DFT results

Calculations on potassium nitrite in C2, #5 with GAM yield a G_Hill of 4.83 GPa, a Young's modulus E in the Hill approximation of 13.36 GPa, a Poisson's ratio νH in the Hill approximation of 0.382, an isotropic aggregate VP of 3.666 km/s and a polycrystalline shear wave velocity of 1.601 km/s.